First-principles data

Within r2SCAN+rVV10, a (010) slab of clinohedrite (CaZnSiO4·H2O) is found to have a γ_surf of 0.88 J/m^2.